the aqueous conversion of [Ce(H2P2O7)(H2O)7]⁺ (capped square antiprismatic, doublet, ligand bound by 2 phosphoryl O, protonated at phosphoryl O ×2) to [Ce(H2P2O7)(H2O)7]⁺ (dodecahedral, doublet, ligand bound by 1 phosphoryl O, protonated at phosphoryl O ×2), ligand, in any protonation state: pyrophosphate | ωB97M-V/SMD//B3LYP-D4 with no outer waters (remark: not checked against measurements) | standard-state Gibbs free energy change (25 °C) 14.7 kJ/mol
aqueous conversion of [Sc(C2O4)(OH)(H2O)4] (pentagonal bipyramidal, singlet, ligand bound by 2 carboxyl O) to [Sc(C2O4)(OH)(H2O)3] (octahedral, singlet, ligand bound by 2 carboxyl O), balanced by liquid water; ligand, in any protonation state: oxalate | PBE0-D3(BJ)/SMD//B3LYP-D4 with no outer waters (remark: not checked against measurements) | standard-state Gibbs free energy change (25 °C) -10.7 kJ/mol
aqueous conversion of [TiO(C2H6O2)(H2O)3]²⁺ (distorted octahedral, singlet, ligand bound by 2 alcohol OH, protonated at coordinated alcohol O ×2) to [Ti(C2H5O2)(OH)(H2O)4]²⁺ (octahedral, singlet, ligand bound by 1 alcohol O, protonated at alcohol O), balanced by liquid water; ligand, in any protonation state: ethylene glycol | LC-ωPBE-D3(BJ)/SMD//B3LYP-D4 with no outer waters (remark: not checked against measurements) | standard-state Gibbs free energy change (25 °C) 17.7 kJ/mol
aqueous conversion of [Zn(C7H4O3)(H2O)4] (octahedral, singlet, ligand bound by 1 carboxyl O and 1 phenolic O) to [Zn(C7H4O3)(H2O)3] (trigonal bipyramidal, singlet, ligand bound by 1 carboxyl O and 1 phenolic O), balanced by liquid water; ligand, in any protonation state: salicylate | r2SCAN-D4/SMD//B3LYP-D4 with no outer waters (remark: not checked against measurements) | standard-state Gibbs free energy change (25 °C) 0.3 kJ/mol
aqueous conversion of [La(NO3)(OH)(H2O)6]⁺ (square antiprismatic, singlet, ligand bound by 1 O) to [La(NO3)(OH)(H2O)5]⁺ (dodecahedral, singlet, ligand bound by 2 O), balanced by liquid water; ligand, in any protonation state: nitrate | ωB97M-V/SMD//B3LYP-D4 with 12 explicit outer waters and a learned potential's vibrations (remark: not checked against measurements; unsure by about 10 kJ/mol) | standard-state Gibbs free energy change (25 °C) 18.0 kJ/mol
aqueous conversion of [Hg(C2H4NO2)(OH)(H2O)] (distorted seesaw, singlet, ligand bound by 1 amine N and 1 carboxyl O) to [Hg(C2H4NO2)(OH)(H2O)2] (seesaw, singlet, ligand bound by 1 amine N), balanced by liquid water; ligand, in any protonation state: glycinate | PBE0-D3(BJ)/SMD//B3LYP-D4 with no outer waters (remark: not checked against measurements) | standard-state Gibbs free energy change (25 °C) 20.0 kJ/mol
aqueous conversion of [Sn(C3H3O4)(H2O)3]⁺ (distorted seesaw, singlet, ligand bound by 1 carboxyl O, protonated at carboxyl O) to [Sn(C3H3O4)(H2O)2]⁺ (seesaw, singlet, ligand bound by 2 carboxyl O, protonated at carboxyl O), balanced by liquid water; ligand, in any protonation state: malonate | r2SCAN-D4/SMD//B3LYP-D4 with no outer waters (remark: not checked against measurements) | standard-state Gibbs free energy change (25 °C) 10.0 kJ/mol
the aqueous conversion of [Ba(C2H6O7P2)(H2O)7] (tricapped trigonal prismatic, singlet, ligand bound by 2 phosphoryl O, protonated at alcohol O and phosphoryl O ×2) to [Ba(C2H6O7P2)(H2O)5] (dodecahedral, singlet, ligand bound by 1 alcohol OH and 2 phosphoryl O, protonated at coordinated alcohol O and phosphoryl O ×2), balanced by liquid water; ligand, in any protonation state: 1-hydroxyethane-1,1-diphosphonate | PBE0-D3(BJ)/SMD//B3LYP-D4 with no outer waters (remark: not checked against measurements) | standard-state Gibbs free energy change (25 °C) -14.0 kJ/mol
aqueous conversion of [Pb(C2H3N3)2(H2O)3]²⁺ (roughly square pyramidal, singlet, ligand bound by 2 ring N, protonated at ring N ×2) to [Pb(C2H3N3)2(H2O)]²⁺ (trigonal pyramidal, singlet, ligand bound by 2 ring N, protonated at ring N ×2), balanced by liquid water; ligand, in any protonation state: 1,2,4-triazole | r2SCAN-D4/SMD//B3LYP-D4 with no outer waters (remark: not checked against measurements) | standard-state Gibbs free energy change (25 °C) 1.6 kJ/mol
aqueous conversion of [GeF(H2O)2]⁺ (trigonal pyramidal, singlet) to [GeF(H2O)3]⁺ (seesaw, singlet), H₂O(l) used to balance the equation | LC-ωPBE-D3(BJ)/SMD//B3LYP-D4 with no outer waters (remark: not checked against measurements) | standard-state Gibbs free energy change (25 °C) 8.6 kJ/mol
aqueous conversion of [LaF2(OH)(H2O)5] (distorted square antiprismatic, singlet) to [LaF2(OH)(H2O)3] (octahedral, singlet), H₂O(l) used to balance the equation | PBE0-D3(BJ)/SMD//B3LYP-D4 with no outer waters (remark: not checked against measurements) | standard-state Gibbs free energy change (25 °C) -22.2 kJ/mol
aqueous conversion of [Cu(C5HF6O2)(H2O)4]⁺ (octahedral, doublet, ligand bound by 2 carbonyl O) to [Cu(C5HF6O2)(H2O)3]⁺ (square pyramidal, doublet, ligand bound by 2 carbonyl O), balanced by liquid water; ligand, in any protonation state: hexafluoroacetylacetonate | LC-ωPBE-D3(BJ)/SMD//B3LYP-D4 with no outer waters (remark: not checked against measurements) | standard-state Gibbs free energy change (25 °C) -1.6 kJ/mol
aqueous conversion of [WF(OH)3(H2O)2] (distorted octahedral, triplet) to [WF(OH)3(H2O)] (trigonal bipyramidal, triplet), H₂O(l) used to balance the equation | LC-ωPBE-D3(BJ)/SMD//B3LYP-D4 with no outer waters (remark: not checked against measurements) | standard-state Gibbs free energy change (25 °C) -0.1 kJ/mol
aqueous conversion of [Cu(C6H18N4)(H2O)]²⁺ (square pyramidal, doublet, ligand bound by 4 amine N) to [Cu(C6H18N4)]²⁺ (square planar, doublet, ligand bound by 4 amine N), balanced by liquid water; ligand, in any protonation state: triethylenetetramine | ωB97M-V/SMD//B3LYP-D4 with no outer waters (remark: not checked against measurements) | standard-state Gibbs free energy change (25 °C) 5.7 kJ/mol
aqueous conversion of [Ta(C3H2O4)(C3H3O4)(OH)3]⁻ (distorted octahedral, singlet, ligand bound by 3 carboxyl O, protonated at carboxyl O) to [Ta(C3H2O4)2(OH)2]⁻ (octahedral, singlet, ligand bound by 4 carboxyl O), balanced by liquid water; ligand, in any protonation state: malonate | ωB97M-V/SMD//B3LYP-D4 with no outer waters (remark: not checked against measurements) | standard-state Gibbs free energy change (25 °C) -17.8 kJ/mol
the aqueous conversion of [Ba(C2H4O7P2)(H2O)4]²⁻ (distorted capped trigonal prismatic, singlet, ligand bound by 3 phosphoryl O, protonated at alcohol O) to [Ba(C2H5O7P2)(OH)(H2O)5]²⁻ (dodecahedral, singlet, ligand bound by 2 phosphoryl O, protonated at alcohol O and phosphoryl O), balanced by liquid water; ligand, in any protonation state: 1-hydroxyethane-1,1-diphosphonate | LC-ωPBE-D3(BJ)/SMD//B3LYP-D4 with no outer waters (remark: not checked against measurements) | standard-state Gibbs free energy change (25 °C) 27.4 kJ/mol